compound & symmetry & case & method & result \\
\hline
In$_{2}$GaAl$_{2}$As$_{5}$ & #12 & - & v2-sregTM & DOS within ~0.4 eV of E$_{F}$ 0.444 states/eV per atom \\
Zr$_{2}$PdAu & #123 & - & r²SCAN & DOS within ~0.4 eV of E$_{F}$ 0.964 states/eV per atom \\
Y$_{5}$Rh$_{2}$Au & #69 & In at the Au position, substitution level 1/4 & HISS & DOS within ~0.4 eV of E$_{F}$ 0.641 states/eV per atom \\
Mg$_{3}$Al$_{13}$ & #38 & Cd at the Mg position (next to 10 Al and 2 Mg), substitution level 1/6 & LDA & DOS within ~0.4 eV of E$_{F}$ 0.358 states/eV per atom \\
Zr$_{2}$MoB$_{6}$ & #191 & - & optB86b-vdW & DOS within ~0.4 eV of E$_{F}$ 0.352 states/eV per atom \\
CaMg4Rh & Pmma & neutral Mg-on-Ca antisite, 24-atom cell & HISS & DOS within ~0.4 eV of E$_{F}$ 0.406 states/eV per atom \\
TaNb2Mo2Si10 & Fmmm & neutral Mo vacancy, 45-atom cell & r2SCAN+SOC & DOS within ~0.4 eV of E$_{F}$ 0.338 states/eV per atom \\
IrCu$_{2}$O$_{5}$ & #15 & Se at the O position (2-fold site), substitution level 1/30 & HSE06 & DOS within ~0.4 eV of E$_{F}$ 0.356 states/eV per atom \\
YAuBi$_{2}$ & #123 & Pb at the Bi position, substitution level 1/16 & r²SCAN & DOS within ~0.4 eV of E$_{F}$ 0.456 states/eV per atom \\
Mg$_{4}$Cu$_{3}$Ge & #12 & - & LDA & DOS within ~0.4 eV of E$_{F}$ 0.283 states/eV per atom \\
hexagonal Mn$_{3}$Ge & - & Zn at the Ge position, substitution level 1/6 & r²SCAN & DOS within ~0.4 eV of E$_{F}$ 0.736 states/eV per atom; spin polarisation near the Fermi level -38.14 %; total spin magnetic moment of the cell 63.34 μB; maximum spin magnetic moment on a single atom 3.646 μB \\
Bi$_{8}$Se$_{5}$S & #12 & - & rev-vdW-DF2 & DOS within ~0.4 eV of E$_{F}$ 0.175 states/eV per atom; E$_{mix}$ (ref. Bi$_{4}$Se$_{3}$ and Bi$_{4}$S$_{3}$, both R$\bar{3}$m) -1.260 meV per atom \\
manganese monoboride (MnB) & #63 & C at the B position, C doping level: 8.33% & OFR2 & DOS within ~0.4 eV of E$_{F}$ 0.487 states/eV per atom; spin polarisation near the Fermi level 7.54 %; total spin magnetic moment of the cell 21.17 μB; maximum spin magnetic moment on a single atom 1.914 μB \\
TiNi$_{9}$Zn$_{2}$ & #123 & neutral Ni vacancy (site 3 of 4), simulation box of 48 atoms & GGA-PBEsol & DOS within ~0.4 eV of E$_{F}$ 1.114 states/eV per atom; spin polarisation near the Fermi level -27.36 %; total spin magnetic moment of the cell 8.65 μB; maximum spin magnetic moment on a single atom 0.431 μB \\
In5AlN2As4 & P3m1 & neutral H interstitial, 36-atom cell & GGA-PBEsol & DOS within ~0.4 eV of E$_{F}$ 0.132 states/eV per atom \\
MgHfZrZn & #99 & - & HSE06 & DOS within ~0.4 eV of E$_{F}$ 0.549 states/eV per atom \\